Computed values

When AlGaO2 (Cc) is calculated with WC (remark: doubtful: it includes the strain energy of another functional's geometry), the energy of mixing from GaO and AlO in the Imm2 structure is -48.40 meV/atom.